Simulation summary

orthorhombic In3AlP2As2 (space group Pmm2)
functional: GGA-PBE
longest In–neighbour distance in the first coordination sphere: 2.650 Å

orthorhombic InB3N3Sb (space group Pmm2), under 8 GPa pressure
functional: PBE+D3(BJ)
longest In–neighbour distance in the first coordination sphere: 2.218 Å
change in cell volume: -26.35 %

orthorhombic YSc2InN4 (space group Pmm2), (001) plane strained biaxially by +2%
functional: r²SCAN
longest In–neighbour distance in the first coordination sphere: 2.419 Å
out-of-plane strain normal to (001): -0.983 %

orthorhombic In3Sn (space group Cmmm), (010) plane strained biaxially by +1.5%
functional: GGA-PBE
longest In–neighbour distance in the first coordination sphere: 3.661 Å
out-of-plane strain normal to (010): -1.424 %

orthorhombic InAl5P2As4 (space group Pmm2), (010) plane strained biaxially by -2.4%
functional: GGA-PBEsol
longest In–neighbour distance in the first coordination sphere: 2.558 Å
out-of-plane strain normal to (010): 1.771 %

monoclinic Sc7InN8 (space group C2/m), (010) plane strained biaxially by -0.5%
functional: GGA-PBE
longest In–neighbour distance in the first coordination sphere: 2.324 Å
out-of-plane strain normal to (010): 0.248 %

orthorhombic In2NAs (space group Pmn21), (001) plane strained biaxially by +2.4%
functional: GGA-PBE
longest In–neighbour distance in the first coordination sphere: 2.315 Å
out-of-plane strain normal to (001): -1.930 %

Ag3CuIn4 (space group Pmm2), -0.75% biaxial strain in the (001) plane
functional: r²SCAN
longest In–neighbour distance in the first coordination sphere: 3.453 Å
out-of-plane strain normal to (001): 1.134 %

SrGa2In2 (space group Imm2)
functional: GGA-PBE
longest In–neighbour distance in the first coordination sphere: 2.925 Å

monoclinic CuInTe2 (space group C2/m), (100) plane strained biaxially by +1%
functional: GGA-PBE
longest In–neighbour distance in the first coordination sphere: 3.112 Å
out-of-plane strain normal to (100): -1.007 %

monoclinic In5Sn (space group C2/m), (010) plane strained biaxially by -0.75%
functional: GGA-PBEsol
longest In–neighbour distance in the first coordination sphere: 3.456 Å
out-of-plane strain normal to (010): 0.948 %

triclinic Sc2AlIn3N6 (space group P1), under 2.5 GPa pressure
functional: GGA-PBE
longest In–neighbour distance in the first coordination sphere: 2.207 Å
change in cell volume: -1.749 %